Simulation summary

Crystal & Case & Functional & Remark & Lowest unoccupied level of the slab (after the step, with any gaseous product gone, relative to vacuum) [eV] \\
\hline
Si(100)-2×1 with the dangling bond of every dimer atom saturated by one H & etch step (*Si)2(*SiH)Si• + HBr(g) → (*Si)2(*SiH)SiBr + H(g) (the dangling bond taking Br from HBr), 1.18 nm² cell & r2SCAN+rVV10 & its k-points omit Γ, so the gap may be too wide & -3.78 \\